Relaxed structures from a DFT study of interstitial F at the Al core of the 30° Shockley partial in AlP (F-43m)

They can include metastable forms and reference structures, such as a clean host or a free molecule. Learned potentials proposed many of the starting structures, and made any amorphous part.

The defect in the perfect supercell (Al288FP288, charge -1), relaxed in r2SCAN:
577
Lattice="20.1282 -18.9771 0 20.1282 18.9771 0 0 0 15.4947" pbc="T T T"
P 20.131 -16.603 -0.001
Al 22.364 -15.813 0
P 15.651 -13.457 -0.001
P 22.367 -13.44 -0.001
Al 17.884 -12.659 -0.001
Al 24.603 -12.647 -0.001
P 11.182 -10.282 0
P 17.89 -10.283 0
P 24.606 -10.275 -0.001
Al 13.418 -9.492 0
Al 20.127 -9.491 -0.001
Al 26.843 -9.477 -0.001
P 13.419 -7.118 0
P 20.129 -7.118 -0.001
P 26.853 -7.105 -0.001
Al 8.945 -6.326 0
Al 15.655 -6.328 0
Al 22.367 -6.326 -0.001
Al 29.09 -6.279 -0.002
P 8.946 -3.954 0
P 15.655 -3.955 -0.001
P 22.368 -3.954 -0.001
P 35.832 -3.988 0.022
P 29.181 -3.916 0
Al 4.471 -3.162 0.001
Al 11.182 -3.164 0
Al 17.892 -3.165 -0.001
Al 24.609 -3.165 -0.001
P 4.475 -0.79 0
P 11.183 -0.792 0
P 17.891 -0.793 -0.001
P 24.597 -0.791 -0.001
P 31.199 -0.708 0.002
Al 6.709 0 0
Al 13.419 -0.001 -0.001
Al 20.128 -0.001 -0.001
Al 40.251 -0.001 0
P 33.547 2.274 0.001
P 6.71 2.372 0
P 13.419 2.37 -0.001
P 20.128 2.371 0
P 26.835 2.374 -0.001
Al 35.749 3.137 -0.001
Al 8.946 3.163 0
Al 15.656 3.162 0
Al 22.365 3.163 0
Al 29.074 3.164 -0.002
P 8.946 5.533 -0.001
P 15.656 5.532 0
P 22.364 5.535 0
P 29.072 5.539 -0.001
Al 11.183 6.326 0
Al 17.892 6.326 0
Al 24.601 6.326 0
Al 31.314 6.32 -0.001
P 11.182 8.694 -0.001
P 17.891 8.696 0.001
P 24.6 8.699 0.001
Al 13.419 9.494 -0.001
Al 20.125 9.491 0.001
Al 26.836 9.49 0
P 20.127 11.861 0.002
P 26.837 11.863 0.001
Al 15.665 12.64 0.003
Al 22.361 12.653 0.001
P 22.365 15.025 0.001
Al 17.905 15.809 0.003
Al 19.008 -15.812 1.935
P 19.012 -13.439 1.936
P 25.72 -13.442 1.936
Al 14.534 -12.659 1.932
Al 21.246 -12.65 1.936
P 14.536 -10.283 1.936
P 21.248 -10.278 1.936
P 27.955 -10.281 1.936
Al 10.064 -9.49 1.936
Al 16.772 -9.492 1.936
Al 23.485 -9.486 1.935
P 10.064 -7.117 1.937
P 16.773 -7.118 1.936
P 23.487 -7.114 1.935
P 30.187 -7.122 1.933
Al 12.3 -6.327 1.936
Al 19.01 -6.328 1.936
Al 25.726 -6.32 1.931
Al 32.425 -6.34 1.947
P 5.592 -3.952 1.938
P 12.3 -3.955 1.936
P 19.011 -3.955 1.936
P 25.736 -3.949 1.931
Al 7.827 -3.163 1.937
Al 14.537 -3.165 1.936
Al 21.249 -3.164 1.935
Al 27.989 -3.17 1.902
Al 34.653 -3.156 1.922
P 1.121 -0.789 1.936
P 7.829 -0.791 1.936
P 14.537 -0.793 1.936
P 21.244 -0.792 1.936
P 27.931 -0.792 1.946
Al 3.354 0.001 1.936
Al 10.064 0 1.936
Al 16.773 -0.002 1.936
Al 23.482 -0.001 1.935
Al 36.911 0.007 1.946
P 3.356 2.373 1.937
P 10.065 2.371 1.936
P 16.774 2.37 1.936
P 23.481 2.372 1.936
P 30.185 2.397 1.946
P 36.905 2.379 1.934
Al 32.444 3.137 1.906
Al 5.591 3.164 1.936
Al 12.301 3.163 1.936
Al 19.01 3.162 1.936
Al 25.72 3.163 1.936
P 12.301 5.533 1.937
P 19.01 5.534 1.937
P 25.718 5.536 1.937
P 32.43 5.521 1.932
Al 7.827 6.327 1.936
Al 14.537 6.325 1.936
Al 21.246 6.327 1.937
Al 27.955 6.328 1.935
P 14.537 8.694 1.936
P 21.245 8.698 1.938
P 27.954 8.701 1.937
Al 10.062 9.49 1.934
Al 16.775 9.485 1.942
Al 23.481 9.49 1.937
P 16.776 11.85 1.947
P 23.482 11.862 1.938
Al 19.007 12.654 1.94
Al 25.717 12.653 1.937
P 19.02 15.025 1.947
Al 21.249 15.815 1.942
P 32.421 -3.992 1.991
P 34.695 -0.772 1.985
Al 30.152 0.029 1.954
P 20.129 -16.605 3.873
Al 22.363 -15.814 3.873
P 15.654 -13.443 3.872
P 22.365 -13.441 3.873
Al 17.889 -12.654 3.872
Al 24.601 -12.65 3.873
P 11.182 -10.282 3.871
P 17.892 -10.28 3.873
P 24.602 -10.278 3.873
Al 13.418 -9.492 3.872
Al 20.128 -9.489 3.873
Al 26.839 -9.485 3.872
P 13.418 -7.118 3.873
P 20.129 -7.117 3.872
P 26.838 -7.115 3.872
Al 8.945 -6.326 3.873
Al 15.655 -6.328 3.873
Al 22.367 -6.325 3.871
Al 29.078 -6.321 3.87
P 8.946 -3.953 3.874
P 15.655 -3.956 3.873
P 22.368 -3.954 3.871
P 29.064 -3.951 3.873
P 35.784 -3.953 3.88
Al 4.474 -3.162 3.876
Al 11.182 -3.164 3.873
Al 17.892 -3.165 3.872
Al 24.609 -3.164 3.865
Al 31.303 -3.168 3.884
P 4.475 -0.789 3.873
P 11.183 -0.792 3.873
P 17.89 -0.793 3.872
P 24.59 -0.791 3.876
P 31.306 -0.788 3.868
P 38.032 -0.793 3.879
Al 0.004 -0.002 3.876
Al 6.71 0.001 3.873
Al 13.419 -0.001 3.873
Al 20.127 -0.001 3.872
Al 26.826 -0.001 3.877
Al 33.549 0.007 3.882
P 6.711 2.373 3.873
P 13.419 2.37 3.873
P 20.127 2.371 3.873
P 26.834 2.374 3.875
P 33.541 2.38 3.874
Al 8.946 3.164 3.873
Al 15.656 3.162 3.873
Al 22.364 3.163 3.873
Al 29.07 3.175 3.877
Al 35.78 3.158 3.87
P 8.947 5.535 3.873
P 15.656 5.532 3.873
P 22.363 5.535 3.874
P 29.069 5.546 3.877
Al 11.183 6.327 3.873
Al 17.892 6.324 3.876
Al 24.6 6.327 3.873
Al 31.313 6.319 3.867
P 11.183 8.697 3.872
P 17.893 8.693 3.879
P 24.6 8.7 3.874
Al 13.423 9.484 3.877
Al 20.127 9.49 3.876
Al 26.836 9.491 3.873
P 13.426 11.848 3.879
P 20.128 11.861 3.877
P 26.837 11.863 3.874
Al 15.658 12.659 3.88
Al 22.363 12.653 3.876
P 22.369 15.024 3.879
Al 17.886 15.81 3.88
Al 19.007 -15.817 5.809
P 19.009 -13.443 5.81
P 25.72 -13.441 5.81
Al 14.536 -12.654 5.808
Al 21.245 -12.653 5.81
P 14.536 -10.28 5.81
P 21.246 -10.28 5.81
P 27.957 -10.278 5.809
Al 10.064 -9.489 5.808
Al 16.773 -9.491 5.809
Al 23.483 -9.488 5.809
P 10.064 -7.116 5.809
P 16.773 -7.118 5.81
P 23.483 -7.116 5.809
P 30.194 -7.115 5.809
Al 12.3 -6.327 5.809
Al 19.01 -6.327 5.809
Al 25.721 -6.324 5.808
Al 32.433 -6.324 5.809
P 5.592 -3.952 5.813
P 12.301 -3.954 5.81
P 19.009 -3.955 5.809
P 25.714 -3.953 5.81
P 32.431 -3.953 5.815
Al 7.828 -3.163 5.811
Al 14.538 -3.165 5.81
Al 21.247 -3.164 5.807
Al 27.952 -3.162 5.807
Al 34.672 -3.168 5.818
P 1.124 -0.791 5.813
P 7.83 -0.791 5.81
P 14.537 -0.793 5.81
P 21.241 -0.792 5.81
P 27.951 -0.788 5.81
P 34.665 -0.793 5.814
Al 3.357 0 5.811
Al 10.065 0 5.81
Al 16.773 -0.002 5.809
Al 23.477 0 5.811
Al 30.193 -0.001 5.804
Al 36.9 -0.004 5.809
P 3.356 2.373 5.81
P 10.065 2.372 5.81
P 16.774 2.369 5.809
P 23.479 2.373 5.81
P 30.188 2.375 5.81
P 36.9 2.371 5.809
Al 5.591 3.164 5.81
Al 12.301 3.163 5.81
Al 19.01 3.162 5.811
Al 25.717 3.164 5.809
Al 32.426 3.165 5.808
P 12.302 5.533 5.81
P 19.01 5.533 5.813
P 25.716 5.538 5.811
P 32.425 5.539 5.81
Al 7.829 6.328 5.81
Al 14.539 6.323 5.811
Al 21.246 6.327 5.811
Al 27.953 6.331 5.812
P 14.54 8.691 5.813
P 21.246 8.698 5.813
P 27.953 8.703 5.811
Al 10.067 9.492 5.809
Al 16.775 9.49 5.815
Al 23.482 9.49 5.812
P 16.775 11.859 5.817
P 23.483 11.862 5.813
Al 19.009 12.653 5.815
Al 25.718 12.653 5.811
P 19.012 15.023 5.818
Al 21.245 15.813 5.815
P 20.128 -16.605 7.747
Al 22.363 -15.815 7.747
P 15.653 -13.443 7.746
P 22.365 -13.442 7.747
Al 17.889 -12.655 7.747
Al 24.601 -12.65 7.747
P 11.18 -10.274 7.746
P 17.891 -10.281 7.747
P 24.602 -10.279 7.746
Al 13.418 -9.489 7.746
Al 20.127 -9.49 7.746
Al 26.839 -9.486 7.746
P 13.419 -7.116 7.747
P 20.127 -7.118 7.746
P 26.838 -7.115 7.746
Al 8.946 -6.327 7.747
Al 15.655 -6.327 7.747
Al 22.364 -6.327 7.746
Al 29.077 -6.321 7.746
P 8.947 -3.954 7.748
P 15.656 -3.955 7.747
P 22.359 -3.954 7.745
P 29.071 -3.95 7.745
Al 4.471 -3.163 7.75
Al 11.183 -3.164 7.747
Al 17.893 -3.165 7.747
Al 24.595 -3.162 7.744
Al 31.314 -3.162 7.741
P 4.479 -0.79 7.747
P 11.183 -0.792 7.747
P 17.889 -0.793 7.747
P 24.597 -0.79 7.746
P 31.306 -0.788 7.745
P 38.022 -0.792 7.747
Al -0.001 -0.002 7.747
Al 6.712 0.001 7.747
Al 13.419 -0.001 7.747
Al 20.125 -0.002 7.747
Al 26.837 0.001 7.746
Al 33.547 -0.004 7.742
P 6.711 2.373 7.747
P 13.42 2.37 7.747
P 20.127 2.37 7.747
P 26.833 2.375 7.746
P 33.542 2.373 7.745
Al 8.947 3.164 7.747
Al 15.657 3.159 7.747
Al 22.363 3.163 7.747
Al 29.072 3.163 7.746
Al 35.78 3.159 7.746
P 8.947 5.535 7.747
P 15.658 5.529 7.746
P 22.363 5.536 7.748
P 29.071 5.538 7.746
Al 11.184 6.328 7.747
Al 17.892 6.327 7.749
Al 24.599 6.327 7.748
Al 31.307 6.33 7.745
P 11.184 8.698 7.747
P 24.6 8.7 7.748
Al 13.421 9.49 7.747
Al 26.836 9.493 7.748
P 13.421 11.859 7.746
P 26.837 11.864 7.748
P 35.78 -3.951 7.768
P 17.892 8.699 7.753
Al 20.127 9.491 7.75
P 20.128 11.861 7.753
Al 15.658 12.656 7.755
Al 22.362 12.653 7.75
P 22.364 15.024 7.753
Al 17.888 15.81 7.755
Al 19.008 -15.817 9.684
P 19.009 -13.443 9.684
P 25.72 -13.441 9.683
Al 14.536 -12.652 9.684
Al 21.245 -12.652 9.684
P 14.536 -10.278 9.683
P 21.246 -10.28 9.683
P 27.957 -10.279 9.683
Al 10.064 -9.49 9.686
Al 16.773 -9.49 9.684
Al 23.483 -9.488 9.683
P 10.064 -7.117 9.685
P 16.773 -7.117 9.684
P 23.482 -7.117 9.683
P 30.192 -7.116 9.682
Al 12.301 -6.327 9.684
Al 19.011 -6.327 9.684
Al 25.719 -6.325 9.683
Al 32.431 -6.324 9.684
P 5.593 -3.952 9.685
P 12.301 -3.955 9.684
P 19.01 -3.955 9.684
P 25.709 -3.953 9.679
P 32.432 -3.953 9.665
Al 7.828 -3.163 9.684
Al 14.538 -3.165 9.684
Al 21.248 -3.164 9.686
Al 27.945 -3.162 9.679
Al 34.676 -3.171 9.728
P 1.127 -0.791 9.679
P 7.83 -0.791 9.684
P 14.536 -0.793 9.684
P 21.242 -0.792 9.683
P 27.951 -0.788 9.681
P 34.665 -0.794 9.668
Al 3.358 0 9.682
Al 10.065 0 9.684
Al 16.773 -0.002 9.684
Al 23.478 -0.001 9.681
Al 30.193 -0.001 9.687
Al 36.9 -0.003 9.684
P 3.357 2.373 9.683
P 10.065 2.371 9.683
P 16.774 2.369 9.684
P 23.48 2.373 9.683
P 30.188 2.376 9.681
P 36.901 2.372 9.683
Al 5.591 3.164 9.683
Al 12.301 3.162 9.683
Al 19.01 3.162 9.684
Al 25.718 3.164 9.684
Al 32.424 3.172 9.68
P 12.302 5.533 9.683
P 19.01 5.533 9.685
P 25.717 5.537 9.684
P 32.425 5.544 9.68
Al 7.829 6.328 9.683
Al 14.54 6.321 9.682
Al 21.246 6.327 9.685
Al 27.954 6.331 9.682
P 14.541 8.688 9.679
P 21.246 8.698 9.686
P 27.954 8.703 9.683
Al 10.066 9.491 9.684
Al 16.772 9.498 9.689
Al 23.482 9.49 9.685
P 16.768 11.869 9.698
P 23.483 11.861 9.686
Al 19.004 12.656 9.688
Al 25.718 12.653 9.685
P 19.001 15.026 9.698
Al 21.237 15.813 9.689
P 20.131 -16.604 11.62
Al 22.364 -15.814 11.62
P 15.654 -13.44 11.62
P 22.366 -13.441 11.62
Al 17.89 -12.652 11.62
Al 24.601 -12.651 11.62
P 11.182 -10.282 11.623
P 17.892 -10.278 11.62
P 24.601 -10.279 11.62
Al 13.418 -9.492 11.622
Al 20.129 -9.489 11.621
Al 26.837 -9.486 11.62
P 13.419 -7.118 11.621
P 20.129 -7.116 11.621
P 26.835 -7.116 11.62
Al 8.945 -6.326 11.622
Al 15.655 -6.328 11.621
Al 22.367 -6.325 11.622
Al 29.075 -6.323 11.621
P 8.947 -3.954 11.621
P 15.655 -3.955 11.621
P 22.369 -3.953 11.622
P 29.051 -3.953 11.611
Al 4.472 -3.162 11.621
Al 11.183 -3.164 11.621
Al 17.892 -3.165 11.621
Al 24.61 -3.164 11.627
Al 31.287 -3.172 11.583
P 4.475 -0.79 11.621
P 11.183 -0.792 11.621
P 17.891 -0.793 11.621
P 24.591 -0.791 11.617
P 31.308 -0.79 11.621
P 38.04 -0.793 11.608
Al 0.008 -0.002 11.615
Al 6.71 0 11.621
Al 13.419 -0.001 11.621
Al 20.127 -0.001 11.621
Al 26.827 -0.001 11.616
Al 33.547 0.023 11.586
P 6.71 2.372 11.62
P 13.419 2.37 11.62
P 20.127 2.371 11.621
P 26.835 2.374 11.618
P 33.538 2.392 11.612
Al 8.946 3.163 11.62
Al 15.656 3.162 11.621
Al 22.364 3.163 11.621
Al 29.071 3.174 11.615
Al 35.781 3.162 11.621
P 8.946 5.534 11.62
P 15.656 5.532 11.621
P 22.364 5.535 11.622
P 29.07 5.545 11.617
Al 11.183 6.326 11.62
Al 17.892 6.325 11.621
Al 24.601 6.327 11.622
Al 31.313 6.319 11.627
P 11.183 8.694 11.62
P 17.893 8.694 11.621
P 24.6 8.699 11.622
Al 13.425 9.48 11.614
Al 20.127 9.491 11.622
Al 26.836 9.49 11.622
P 13.429 11.84 11.606
P 20.127 11.861 11.623
P 26.837 11.863 11.622
Al 15.649 12.692 11.634
Al 22.361 12.653 11.622
P 22.368 15.024 11.621
Al 17.851 15.807 11.634
P 35.738 -3.921 11.708
Al 32.415 -6.37 13.533
P 32.375 -4.037 13.46
P 27.934 -0.792 13.547
P 34.72 -0.716 13.469
Al 30.157 0.026 13.538
Al 36.934 0.025 13.535
P 30.186 2.395 13.546
Al 19.014 -15.804 13.558
P 19.015 -13.433 13.557
P 25.718 -13.444 13.557
Al 14.534 -12.659 13.561
Al 21.249 -12.647 13.558
P 14.536 -10.283 13.558
P 21.249 -10.275 13.557
P 27.95 -10.286 13.557
Al 10.064 -9.49 13.559
Al 16.772 -9.492 13.558
Al 23.486 -9.485 13.558
P 10.064 -7.117 13.558
P 16.774 -7.118 13.558
P 23.487 -7.113 13.558
P 30.175 -7.135 13.558
Al 12.3 -6.327 13.558
Al 19.01 -6.328 13.558
Al 25.726 -6.32 13.561
P 5.592 -3.952 13.558
P 12.301 -3.955 13.558
P 19.011 -3.955 13.558
P 25.736 -3.949 13.562
Al 7.827 -3.163 13.558
Al 14.537 -3.164 13.558
Al 21.249 -3.164 13.558
Al 27.99 -3.17 13.59
P 1.121 -0.79 13.558
P 7.829 -0.791 13.558
P 14.537 -0.793 13.557
P 21.244 -0.792 13.557
Al 3.354 0 13.558
Al 10.064 0 13.557
Al 16.773 -0.002 13.557
Al 23.482 -0.001 13.558
P 3.355 2.372 13.557
P 10.065 2.371 13.557
P 16.773 2.37 13.558
P 23.482 2.372 13.557
P 36.913 2.394 13.558
Al 32.445 3.137 13.587
Al 5.59 3.162 13.557
Al 12.301 3.163 13.557
Al 19.01 3.162 13.558
Al 25.72 3.162 13.557
P 12.301 5.533 13.557
P 19.01 5.534 13.558
P 25.718 5.536 13.558
P 32.43 5.521 13.561
Al 7.825 6.323 13.557
Al 14.537 6.325 13.558
Al 21.246 6.327 13.558
Al 27.956 6.327 13.558
P 14.537 8.694 13.558
P 21.245 8.698 13.559
P 27.954 8.701 13.558
Al 10.056 9.481 13.558
Al 16.773 9.489 13.556
Al 23.481 9.49 13.559
P 16.774 11.854 13.554
P 23.482 11.862 13.559
Al 19.005 12.655 13.56
Al 25.717 12.653 13.559
P 19.016 15.025 13.554
Al 21.245 15.815 13.556
Al 34.544 -3.082 13.715
F 33.454 -2.325 15.36
Al 31.53 -3.07 15.469
P 38.019 -0.789 15.492
Al 33.53 -0.207 15.471
Al 26.837 -0.001 15.493
P 13.417 11.86 15.491
